Crystal  Symmetry  System  Theory  Remark  Result  observed
Ta2C3  R-3m  -  DFT-r2SCAN  -  shear modulus 122 GPa; Young's modulus 320 GPa  -
Sc2Ge3Br6Cl6  P-31m  -  r²SCAN+rVV10  -  net magnetic moment 0.0 μB/atom  -
(1 0 -1)-oriented Mg16Sb8N23F surface  P1  -  DFT-r2SCAN  may be polar  surface energy 1.5 J/m2  -
Lu2P3N7  P-421m  -  HSEsol  -  net magnetic moment 0.0 μB/atom  -
Zr4N5  I4/m  -  DFT-r2SCAN  -  mean surface energy of the equilibrium shape 1.29 J/m²; share of the equilibrium shape on its main form of face 56 %; flatness of the equilibrium shape 1; elongation of the equilibrium shape 1.02; sphericity of the equilibrium shape 0.86; formation energy of a 5 nm particle -1.645 eV per atom  -
CdNiFe15Ge7O32  Cm  -  r²SCAN+U  -  volume 11 Å³/atom  -
MnRhTe4  P2_1/m  -  DFT-r2SCAN  -  formation energy -0.4 eV/atom  -
Sr3Cu2F12  Ia-3d  -  DFT-r2SCAN  -  shear modulus 23 GPa; Young's modulus 59 GPa  -
Cu2Zn2Ge3I12  P-1  -  DFT-HSE06  -  calculated band gap 2.6 eV  -
SnF3  C2/c  -  DFT-r2SCAN  -  volume 16 Å³/atom  -
BaPdSe  P2_13  -  DFT-r2SCAN  -  shear modulus 8 GPa; Young's modulus 22 GPa  -
1T-CrTe2  -  -  r²SCAN+D4  -  shear modulus 16 GPa; Young's modulus 41 GPa  -
Sr4Ti3O10  I4/mmm  -  DFT-HSE06  -  formation energy -3.2 eV/atom  -
(1 0 1)-oriented CaIrIn4 surface  Pmma  -  DFT-r2SCAN  -  work function 3.8 eV  -
ScW2Mo  P4/nmm  -  DFT-PBEsol  -  bulk modulus 155 GPa  -
Ta5Nb3C4  Pm  -  DFT-r2SCAN  -  bulk modulus 261 GPa  -
Al2Mo3O12  Ia-3d  -  r²SCAN+U+rVV10  with most of the surface rearranged  flatness of the equilibrium shape 1; elongation of the equilibrium shape 1  -
(0 0 1)-oriented Ba2HfO4 surface  I4/mmm  -  DFT-PBEsol  -  surface energy 0.6 J/m2  -
(1 0 0)-oriented rock-salt CdS surface  -  -  r²SCAN+rVV10  -  surface energy 0.6 J/m2  -
Ta2MoC3  C2/m  -  DFT-r2SCAN  -  formation energy -0.4 eV/atom  -
vaterite-type YBO3  C2/c  -  DFT-r2SCAN  -  hole self-trapping energy 0.70 eV; depth of the self-trapped hole's level 2.11 eV  -
MoTe5O18  P21  -  DFT-HSE06  -  calculated band gap 3.0 eV  -
olivine-type Mg2SiSe4  -  -  r²SCAN+rVV10  -  volume 23 Å³/atom  -
Mg2TlSn2As5  P1  -  r²SCAN+rVV10  -  shear modulus 23 GPa; Young's modulus 61 GPa  -
BaRu2Sb2  I4/mmm  -  DFT-r2SCAN  -  formation energy -0.5 eV/atom  -
Tc6CoIr3  P2_1/m  -  DFT-r2SCAN  -  bulk modulus 329 GPa  -
Sr6In2NF  I4/mmm  neutral vacancy on the N sublattice (V(N))  DFT-r2SCAN  -  change of the net moment by a vacancy 0.05 μB  -
NaB9As2P8  C222  -  DFT-r2SCAN  -  calculated band gap 0.6 eV  -
Ti2TaNbC4  P2/c  -  DFT-r2SCAN  -  bulk modulus 296 GPa  -
double perovskite LiBa2OsO6  -  -  r²SCAN+U  -  shear modulus 43 GPa; Young's modulus 111 GPa  -
KBaSrLaTi4O12  Pmm2  -  DFT-HSE06  -  calculated band gap 3.5 eV  -
MgCN2  R-3m  -  DFT-HSE06  -  formation energy -0.6 eV/atom  formation enthalpy -61 kcal/mol (298 K)